Crystal  Space group  System  Theory  Remark  Result
scandium indium aluminum nitride ScInAl4N6  Cm  substitutional Cd on the Al site (site 2 of 2), 25% Cd  DFT-PBEsol  doubtful: the moment doesn't fit the electron count, so bands are partly filled on this k-mesh  net spin magnetisation per cell 0.585 μB; largest local spin magnetic moment μ_spin 0.108 μB
In2NP  P3m1  (11-20) face, 7.8 Å film  r²SCAN+D3(BJ)  -  EA 4.6 eV
ordered Sb2Se1.5Te1.5  C2/m  isolated sheet, 1 layer  SCAN  -  m_e* 0.11 m_e
ZrSiC2  P63mc  -  DFT-PBE  -  calculated maximum bandgap in the neighbourhood of the Fermi energy 0.702 eV; calculated HOMO-LUMO energy gap ΔE_HL 0.702 eV
Hf2TiIrSi4  Pm  Zr substituting for Hf (site 1 of 2), 12.5% Zr  DFT-r2SCAN  -  DOS within ~0.4 eV of E_F 0.433 states/eV per atom
intermetallic Ru3IrNi2Al6  P4mm  neutral Al antisite on the Ni site (site 2 of 2), 24-atom cell  SCAN  -  DOS within ~0.4 eV of E_F 0.328 states/eV per atom
Ge2N2O  Cmc2_1  -  DFT (LDA)  -  calculated band gap 2.5 eV
hcp Ni  -  (0001) face, 11.9 Å film  DFT (LDA)  -  net magnetic moment μ 0.6 μB per atom
strontium platinum oxide Sr4PtO6  R-3c  substitutional Fe on the Pt site, 1 in 4  DFT-PBEsol  -  a-axis length 9.663 Å; cell length c 11.82 Å; mean dopant-site bond length (CN = 6) 1.949 Å; ΔV_atom/V_atom -1.012 %
InGa5Te5Se  Cm  isolated sheet, 1 layer  PBE+D3(BJ)  -  average nearest-neighbor distance ⟨d_NN⟩ 2.579 Å; out-of-plane distance between the outermost atoms 5.494 Å; a-axis length 4.078 Å; lattice parameter b 23.45 Å
ordered Mg0.5Cd0.5  Pmma  (110) face, 4.1 Å film  DFT (LDA)  doubtful: it includes the strain energy of another functional's geometry  surface energy σ 0.9 J m-2
EuF2  Fm-3m  (111) surface, 10.0 Å film  DFT-PBEsol  doubtful  work function Φ 1.8 eV
InGa2Sb3  P3m1  -  DFT-PBEsol  -  K_0 48 GPa
Al2NP  R3m  substitutional S on the P site, 14.3% S  PBE+D3(BJ)  -  a-axis length 3.423 Å; cell length c 17.37 Å; mean dopant-site bond length (CN = 4) 2.295 Å; ΔV_atom/V_atom -1.069 %
intermetallic TiCoBi  F-43m  (110) face, 10.5 Å film  DFT-r2SCAN  -  EA 3.9 eV
ordered Si0.5Ge0.5S2O6  P-1  -  DFT-r2SCAN  -  formation energy referenced to the P21/c phases of GeS2O6 and SiS2O6 1.549 meV/atom